Computed values

Within PBEsol, the (11-20) surface of HgZn3S4 in P3m1 (5.8 Å film) is found to have a γ_surf of 0.41 J/m².

The (110) surface of Co2ZnAl3 in P4/mmm (4.0 Å film) was studied in SevenNet-0 (machine-learned potential), where its γ_surf equals 1.69 J/m².

The (110) surface of AgCu3 in Imma (7.9 Å film) was studied in SevenNet-0 (machine-learned potential), where its γ_surf equals 1.29 J/m².

The (1 1 1) surface plane of cubic Mg6NSi2 in Fm-3m (4.9 Å thick film) was studied in r²SCAN+rVV10 (remark: doubtful: it includes the strain energy of another functional's geometry), where its γ_surf equals 0.94 J/m².

Within r²SCAN+SOC, the (10-10) surface plane of hexagonal Al3IrRu2Sc3 in P-62m (5.9 Å thick film) is found to have a γ_surf of 1.78 J/m².

The (0 0 1) surface plane of triclinic GaPd8Te2 in P-1 (12.7 Å thick film) was studied in PET-OMAD-S (machine-learned potential) (remark: doubtful: the cells may differ in a second way, such as a distortion that only some of them made, so their differences needn't come from the stated change), where its γ_surf equals 0.99 J/m².

Within LDA, the (1 0 0) surface plane of tetragonal BaCaSb in P4/nmm (12.3 Å thick film) is found to have a γ_surf of 0.73 J/m².

The (1 1 0) surface plane of tetragonal AlMn2Mo in P4/mmm (6.2 Å thick film) was studied in PET-OMat-S (machine-learned potential), where its γ_surf equals 2.26 J/m².

The (1 1 0) surface plane of tetragonal Al2Cu4ScTi in I41/amd (8.6 Å thick film) was studied in PBEsol, where its γ_surf equals 1.87 J/m².

The (0 0 1) surface plane of orthorhombic LaSnZr2 in Cmcm (8.8 Å thick film) was studied in PBEsol, where its γ_surf equals 1.42 J/m².

Within r2SCAN, the (100) surface of LaScP in I4/mmm (8.3 Å film) is found to have a γ_surf of 1.05 J/m².

The (010) surface of CrZrTaC3 in Imm2 (8.9 Å film) was studied in HSEsol (remark: doubtful: it includes the strain energy of another functional's geometry), where its γ_surf equals 1.83 J/m².

The (1 0 1) surface plane of W5Si3-type Si3V5 (4.2 Å thick film) was studied in PBEsol, where its γ_surf equals 2.57 J/m².

Within PBEsol, the (0001) surface plane of hexagonal CoRu3 in P63/mmc (4.2 Å thick film) is found to have a γ_surf of 2.82 J/m².

The (0 1 0) surface plane of orthorhombic Pt2ScSi in Cmcm (14.6 Å thick film) was studied in PET-OMat-S (machine-learned potential), where its γ_surf equals 1.73 J/m².

The (1 0 1) surface plane of tetragonal Hf4NbZn5 in P4/mmm (13.0 Å thick film) was studied in PBEsol, where its γ_surf equals 2.08 J/m².